Simulation summary

- α-cristobalite SiO2(101) with 4.9 single silanols per nm², band of the bend of OH bonded to two Hf (mixed with the Hf-O stretch of OH bonded to two Hf; the lower in wavenumber of 2 such; one mode per cell) at the reacting site after the step Hf-O-H* + HfCl4 → Hf-O-HfCl3* + HCl (earlier: HfCl4 binds at O-H and loses Cl as HCl, then H2O replaces the grafted group's Cl with OH, releasing HCl (three times)), 1.6 nm² cell: r2SCAN+rVV10 (remark: not checked against measurements; the product may have lower forms) out-of-plane IR intensity per cell 85 km/mol
- Si(110) with adsorbed H covering the rest of the surface, band of the antisymmetric deformation of SiH3 bonded to Si (2 modes per cell) at the reacting site after the step SiH3Cl(g) → SiH3* + Cl* (at two bonded surface atoms (bare Si and bare Si)), 1.3 nm² cell: rev-vdW-DF2 (remark: not checked against measurements; the product may have lower forms) out-of-plane IR intensity per cell 2.2 km/mol